{"formula": "hydroxylated (-111) face of monoclinic-phase ZrO2 bearing 4.5 bridging OH groups per square nanometer", "case": "surface Zr atom (bonded to 6 O, and to B of the adsorbate; 1.5 Å below the adsorbate-free surface's top heavy atom) beside reacted B2H6 (rearranged), adsorbed at a surface density of 0.75 × 10¹⁴ per cm²", "xc": "HSE06 ΔSCF on r2SCAN+rVV10 geometries", "remark": "its lab check passed, but had no case like this; other products may be lower; less sure for a transition metal in a compound", "XPS chemical shift of Zr 3d5/2 from the substrate component [eV]": 0.30}
{"formula": "α-cristobalite SiO2(101) with 4.9 single silanols per nm²", "case": "Zr atom (in C9H24N3Zr; bonded to 3 N, and to 2 O of the surface) of the adsorbed product of the step O-H* + Zr(NEtMe)4 → O-Zr(NEtMe)3* + HNEtMe, coverage 0.61 per nm²", "xc": "r2SCAN ΔSCF on r2SCAN+rVV10 geometries", "remark": "not checked against measurements; the product may have lower forms; less sure for a transition metal in a compound", "core-level Zr 3d5/2 binding-energy shift (relative to Zr bonded to 4 N in gaseous Zr(NEtMe)4) [eV]": 0.88, "initial-state part of the Zr 3d5/2 shift (relative to Zr bonded to 4 N in gaseous Zr(NEtMe)4) [eV]": 1.27, "final-state (screening) part of the Zr 3d5/2 shift (relative to Zr bonded to 4 N in gaseous Zr(NEtMe)4) [eV]": -0.39}
{"formula": "β-Si3N4(0001) slab terminated by 6.0 NH2 and 6.0 NH per square nanometer of surface", "case": "Zr atom (in Cl3Zr; bonded to 3 Cl, and to 4 N of the surface) of the adsorbed product of the step N-H* + ZrCl4 → N-ZrCl3* + HCl, adsorbed at a surface density of 0.67 × 10¹⁴ per cm²", "xc": "PBEsol ΔSCF on r2SCAN+rVV10 geometries", "remark": "not checked against measurements; the product may have lower forms; less sure, as electrons probably drifted into a level that the hole pulls down; less sure for a transition metal in a compound", "ΔEB(Zr 3d5/2) relative to Zr bound to 4 Cl in ZrCl4(g) [eV]": -3.96}
{"formula": "hydroxylated α-Al2O3(0001) surface with 15.3 bridging OH groups per nm²", "case": "Zr atom (in C9H17N2Zr; bonded to 2 N and 5 C, and to 3 O of the surface) of the adsorbed product of the step O-H* + ZrCp(NMe2)3 → O-Zr(C5H5)(NMe2)2* + HNMe2, adsorbed at a surface density of 0.73 × 10¹⁴ per cm²", "xc": "HSE06 ΔSCF on r2SCAN+rVV10 geometries", "remark": "not checked against measurements; the product may have lower forms; less sure for a transition metal in a compound", "core-level Zr 3d5/2 binding-energy shift (relative to Zr bonded to 3 N and 5 C in gaseous ZrCp(NMe2)3) [eV]": -0.31}
{"formula": "bare AlN (10-10) substrate", "case": "Zr atom (bonded to 4 Cl, and to 2 N of the surface) of intact adsorbed ZrCl4, adsorbed at a surface density of 1.08 × 10¹⁴ per cm²", "xc": "PBEsol ΔSCF on r2SCAN+rVV10 geometries", "remark": "not checked against measurements; less sure, as electrons probably drifted into a level that the hole pulls down; less sure for a transition metal in a compound", "ΔEB(Zr 3d5/2) relative to Zr bound to 4 Cl in ZrCl4(g) [eV]": -2.10}
{"formula": "Mo(110) (clean surface)", "case": "Zr atom (bonded to 3 N and 5 C) of intact adsorbed ZrCp(NMe2)3, adsorbed at a surface density of 0.89 × 10¹⁴ per cm²", "xc": "PBEsol ΔSCF on r2SCAN+rVV10 geometries", "remark": "not checked against measurements; less sure for a transition metal in a compound", "core-level Zr 3d5/2 binding-energy shift (relative to Zr bonded to 3 N and 5 C in gaseous ZrCp(NMe2)3, after adding the adsorbate-free surface's work function) [eV]": -0.30}